Formula  Symmetry  Case  Method  Result  expt.
Ag3SBr  R32  -  r2SCAN  mass per unit volume 6.319 g/cm^3; mean distance to the closest neighbouring atom 2.567 Å; length of lattice vector a 6.858 Å; c-axis lattice parameter 8.431 Å; min. NN distance for Ag 2.496 Å  -
alpha-iron  -  uniaxial strain ε = -3.6% along [001]  PBEsol  mass per unit volume 8.674 g/cm^3; mean distance to the closest neighbouring atom 2.405 Å; minimum distance from Fe to its nearest neighbors 2.405 Å; first-shell Fe bond distance (max.) 2.405 Å; average transverse strain 1.233 %  unstrained Fe (α, bcc, Im-3m): density = 7.87 g/cm³ (298 K)